DFT results

| crystal | symmetry | case | functional | specific surface energy [J m⁻²] |
|---|---|---|---|---|
| olivine-type GeMg2Se4 | - | (1 0 0) surface plane | r2SCAN | 0.33 |
| GePd4 | P-1, no. 2 | (1 -1 1) surface plane | r2SCAN | 1.29 |